Computed values

formula, theory, remark, log10 of the forward rate coefficient in s⁻¹ at 200 °C, log10 of the forward rate coefficient in s⁻¹ at 300 °C, log10 of the forward rate coefficient in s⁻¹ at 400 °C, base-10 logarithm of the per-site reverse rate constant in s⁻¹ at 300 °C and unit coverages
Al(CH₃CH(CH₂)CH₃)(Cp)(ads) → Al(Cp)(ads) + CH₃CH(CH₂)CH₃(ads) on Ni₂Al₃(10-11) (Al termination), harmonic transition-state theory on optB88-vdW//rev-vdW-DF2, the same calculation in rev-vdW-DF2 missed its lab check on barriers, 7.5, 8.5, 9.2, 3.9